[HSE] BiInCl6 (R-3, #148): bulk modulus = 20 GPa
[rev-vdW-DF2] HfZr2S6 (P-31m, #162): bulk modulus = 38 GPa